Calculated properties

RbHTeOF4 in C2/c by r2SCAN -> energy above the convex hull 0.0 meV atom⁻¹, cohesive energy 3.65 eV/atom, volumetric mass density 3.86 g/cc, SOC-corrected formation energy -2.178 eV/atom
C7H7BrN2S in P-1 by r2SCAN+rVV10 -> abs(CQ) for Br 547 MHz, highest Br NQR frequency 274 MHz
HfCuSiAs in P4/nmm by r2SCAN -> abs(CQ) for Cu 9.03 MHz, highest Cu NQR frequency 4.52 MHz, electric field gradient (EFG) Vzz at silicon nuclei -5.27 ×10²¹ V/m², ηQ(Si) 0.00, electric field gradient (EFG) Vzz at arsenic nuclei 11.2 ×10²¹ V/m², ηQ(As) 0.00
LiEuYSe3 in C2/m by r2SCAN -> cell volume per atom 24.9 Å^3/atom